Calculated properties

| crystal | case | theory | remark | result |
|---|---|---|---|---|
| gas-phase ion-pair dissociation e⁻ + MgH(NH₂) → Mg(NH₂)⁺ + H⁻ + e⁻ | - | r²SCAN-D4//ωB97X-D3(BJ) | not checked against measurements | thermochemical threshold at 0 K 9.35 eV |
| a free-standing (100) film of 6 cation layers cut from polar orthorhombic (Pca21) Hf0.5Zr0.5O2 | polar axis c, Hf and Zr in alternate planes, with 2 NH3 taken up on each face per 26 Å² cell | PBEsol on r²SCAN+rVV10 geometries | not checked against measurements | surface energy σ (mean of both faces, relative to the crystal and free NH3 at 0 K) 0.45 J m⁻²; relative energy ΔE taking the bulk m-phase (P21/c) and isolated NH₃ at 0 K as zero 173.2 meV per cation; bulk energy of the parent phase with respect to monoclinic P21/c bulk 55.2 meV per cation; mean NH₃ uptake energy per molecule, relative to the adsorbate-free film (negative if downhill) -0.874 eV |
| non-crystalline TiO₂ with 4.1 surface OH groups per square nanometer | reaction O-[C6H11]* + MoO2Cl2 → O-MoOCl2(O[C6H11])* at a full inhibitor layer of 3-hexyne (bound by hexyne + H* → C6H11*; 2.7 per nm²), at a gas pressure of 10 Pa, in a 1.46 nm² simulation cell | transition-state theory on optB88-vdW//r²SCAN+rVV10 | not checked against measurements; an unconfirmed saddle; one patch of a glass that a learned potential made; the product can fall back, so it assumes a further step that takes 1 s; with estimated vibrations | log10(r_net / s⁻¹) per site at 250 °C, competing reactions neglected -7.7; log10(r_net / s⁻¹) per site at 400 °C, competing reactions neglected -9.0; log10(r_net / s⁻¹) per site at 550 °C, competing reactions neglected -9.8 |
| reaction [Ge(C₆H₄O₂)(OH)₂(H₂O)] + C₆H₆O₂ ⇌ [Ge(C₆H₄O₂)₂(H₂O)₂] + H₂O in aqueous solution | ligand, in any protonation state: catecholate | ωB97M-V/C-PCM//B3LYP-D4 with no outer waters | not checked against measurements, and ωB97M-V/SMD's mean absolute error on binding constants is 8.1 log units | log Keq at 25 °C -2.0 |